Computed values

At the r2SCAN level, HfNb2Pd in P4mm, no. 99 shows a nearest neighbours (Nb–Nb) of 2.78 Å and a nearest neighbours (Hf–Pd) of 2.85 Å.

According to r2SCAN+rVV10, C19H19NS in P21, no. 4 has a nearest neighbours (C–H) of 1.08 Å, a nearest neighbours (C–C) of 1.21 Å, a nearest neighbours (C–N) of 1.33 Å and a nearest neighbours (C–S) of 1.68 Å.

According to r2SCAN, Sc4Ni3Pd in R-3m, no. 166 has a nearest neighbours (Sc–Ni) of 2.69 Å and a nearest neighbours (Sc–Pd) of 2.78 Å.

According to r2SCAN, Sc3MnPd2 in Pmmm has a nearest neighbours (Sc–Pd) of 2.81 Å and a nearest neighbours (Sc–Mn) of 2.83 Å.

At the r2SCAN level, Pd2Cu8Zn in P-1 shows a nearest neighbours (Cu–Cu) of 2.50 Å, a nearest neighbours (Cu–Zn) of 2.56 Å and a nearest neighbours (Pd–Cu) of 2.56 Å.

At the r2SCAN+rVV10 level, C12H16NiS8 in P1, no. 1 shows a nearest neighbours (C–H) of 1.09 Å, a nearest neighbours (C–C) of 1.39 Å, a nearest neighbours (C–S) of 1.71 Å and a nearest neighbours (Ni–S) of 2.12 Å.

According to r2SCAN, Pd2Pt3In in Fddd, no. 70 has a nearest neighbours (Pt–Pt) of 2.76 Å and a nearest neighbours (Pd–In) of 2.78 Å.

According to r2SCAN+rVV10, La4GeSbN in Cmcm, no. 63 has a nearest neighbours (La–N) of 2.47 Å, a nearest neighbours (La–Ge) of 3.19 Å and a nearest neighbours (La–Sb) of 3.20 Å.

At the r2SCAN level, Sr2Pt in Fm-3m, no. 225 shows a nearest neighbours (Sr–Pt) of 3.18 Å.

At the r2SCAN level, ScHf2CuAu2Zn3 in Amm2 shows a nearest neighbours (Cu–Zn) of 2.49 Å, a nearest neighbours (Au–Zn) of 2.72 Å, a nearest neighbours (Hf–Au) of 2.80 Å and a nearest neighbours (Sc–Au) of 2.81 Å.

At the r2SCAN+rVV10 level, C20H16F2Ge in Cc shows a nearest neighbours (C–H) of 1.08 Å, a nearest neighbours (C–C) of 1.33 Å, a nearest neighbours (C–F) of 1.34 Å and a nearest neighbours (Ge–C) of 1.93 Å.

According to r2SCAN+rVV10, Tl5Ca3Br12 in P-62m, no. 189 has a nearest neighbours (Ca–Br) of 2.86 Å and a nearest neighbours (Tl–Br) of 3.23 Å.